compound	symmetry	theory	result
RbMg2Cd2As3	R-3m	r2SCAN	r2SCAN gap without the coupling 0.63 eV
Ag2ZnAl	Cm	r2SCAN	states at the Fermi level 0.22 per eV per atom
RbK2TeF	P4/mmm	r2SCAN+rVV10	theoretical least direct gap with spin-orbit coupling 2.69 eV
CsGd2CuSeS3	Cmcm	r2SCAN+rVV10	hole mass (along a) 1.3 m_e; hole mass (along c) 3.4 m_e; hole mass (along b) 8.4 m_e
RbInBr2	P4/mmm	r2SCAN+rVV10	electrons per atom (filled shells, Rb 4p) 6.0; band centre from the valence band top (filled shells, Rb 4p) -10.68 eV; electrons per atom (filled shells, In 5s) 1.9; band centre from the valence band top (filled shells, In 5s) -3.14 eV; electrons per atom (filled shells, In 5p) 0.8; electrons per atom (filled shells, Br 4p) 5.6
Hf2TiPd2Al5	P4/mbm	r2SCAN	states at the Fermi level 0.44 per eV per atom
K3FeNp2O9	P-3m1	r2SCAN shifted to the HSE06 gap	refractive index at long wavelengths 2.26; electronic permittivity 5.13; refractive index at 589 nm 2.39; birefringence at long wavelengths 0.015; birefringence at 589 nm 0.023; Abbe number 13
C7H5O2I	P21	HSE06	theoretical band gap 3.00 eV
Sc3PdSe	Cmcm	r2SCAN	mean Bader charge (Sc) 1.42 e; mean Bader charge (Pd) -2.59 e; mean Bader charge (Se) -1.66 e
In2CrF5	P-1	r2SCAN+U	elastic constant (C44) 7.6 GPa; elastic constant (C55) 9.4 GPa; elastic constant (C66) 14.0 GPa; elastic constant (C14) 0.0 GPa; elastic constant (C15) 0.1 GPa; elastic constant (C16) -1.4 GPa
CaMgBi3	Pbcm	r2SCAN+rVV10	states at the Fermi level per eV per atom of its element (Ca 3d) 0.39; states at the Fermi level per eV per atom of its element (Bi 6s) 0.029; states at the Fermi level per eV per atom of its element (Bi 6p) 0.57
Tl2CdBr3Cl	Immm	r2SCAN with spin–orbit coupling	valence spin splitting 0.00 meV; valence spin splitting coefficient α 0.00 eV Å; conduction spin splitting 0.00 meV; conduction spin splitting coefficient α 0.00 eV Å